First-principles data

Task: estimate the r²SCAN result for Ga substituting for Al (next to 3 Al and 5 Au) in Sr2Au5Al5 (space group Pmmm) (1 in 10).
Answer: ΔE_sub 0.2 eV

Q: What does r²SCAN give for Pb substituting for Tl in CaTl2O4 (space group Cmcm) (1 in 12)?
A: The ΔE_sub is -0.6 eV.

Task: estimate the PBEsol result for a substitutional arsenic impurity at the silicon site (As_Si) in AlNb4SiC2 (space group P-6m2) (1 in 4).
Answer: ΔE_sub -0.1 eV

Q: What does PBEsol give for Pt substituting for Pd (next to 8 Pd and 4 Ta) in TaPd6Bi (space group P4/mmm) (1 in 24)?
A: The ΔE_sub is -0.3 eV.